When a single Ne atom on a pristine freestanding 1H-MoTe₂ monolayer (translocation transition state) is calculated with r2SCAN+rVV10, the largest sheet-atom displacement is 0.38 Å, the deformation energy E_def of the sheet is 1.72 eV and the net magnetic moment is 0.00 μ_B.